Simulation summary

freestanding HfO2 membrane with (-111) faces and 5 cation layers, derived from the monoclinic P21/c polymorph, at -3% biaxial strain, bare; one-shot HSE06 on r2SCAN+rVV10 orbitals and geometries (remark: not checked against measurements; the k-mesh can miss a band edge); electron affinity (from the bulk band edge, mean of both faces): 2.48 eV
slab model of the orthorhombic Pbcn ZrO2 (101) surface (free-standing, 7 cation layers), indexed on a 5.0 × 5.6 × 5.2 Å cell, bare; one-shot HSE06 on r2SCAN+rVV10 orbitals and geometries (remark: not checked against measurements; the Pbcn crystal isn't quite a minimum; the k-mesh can miss a band edge); electron affinity (from the bulk band edge, face with the higher vacuum level): 1.25 eV; electron affinity (from the bulk band edge, face with the lower vacuum level): 0.65 eV
freestanding Hf0.5Zr0.5O2 membrane with (-111) faces and 3 cation layers, derived from the monoclinic P21/c polymorph, Hf and Zr in alternate planes, with 4 H2O taken up on each face per 44 Å² cell; r2SCAN+rVV10 (remark: not checked against measurements; some molecules are loosely bound and turn easily; sensitive to the arrangement of H; the k-mesh can miss a band edge); electron affinity (from the bulk band edge, mean of both faces): 1.29 eV
isolated TiO2(100) slab of 9 cation layers cleaved from bulk anatase (I41/amd), bare; one-shot HSE06 on r2SCAN+rVV10 orbitals and geometries (remark: not checked against measurements; one-shot gaps come out too wide in this compound; the k-mesh can miss a band edge); electron affinity (mean of both faces): 3.95 eV; calculated band gap (counting any surface states): 4.1 eV
a free-standing (0001) film of 6 cation layers cut from α (corundum, R-3c) Ga2O3, indexed on a 5.0 × 5.0 × 13.4 Å cell, with 1 HF taken up on each face per 22 Å² cell; one-shot HSE06 on r2SCAN+rVV10 orbitals and geometries (remark: not checked against measurements; sensitive to the arrangement of H; the k-mesh can miss a band edge); electron affinity (from the bulk band edge, mean of both faces): 5.95 eV
a free-standing (110) film of 8 cation layers cut from cubic (fluorite, Fm-3m) CeO2, with 1 × (O replaced by 2 F) on each face per 42 Å² cell; one-shot HSE06 on r2SCAN+rVV10 orbitals and geometries (remark: not checked against measurements; one-shot gaps come out too wide in this compound; the k-mesh can miss a band edge); electron affinity (mean of both faces): 3.91 eV; calculated band gap (counting any surface states): 4.4 eV
unsupported ultrathin film of rutile-phase SnO2 (P42/mnm) consisting of 6 cation planes parallel to (100), at +2% biaxial strain, bare; r2SCAN+rVV10 (remark: not checked against measurements; the k-mesh can miss a band edge); electron affinity (from the bulk band edge, mean of both faces): 6.76 eV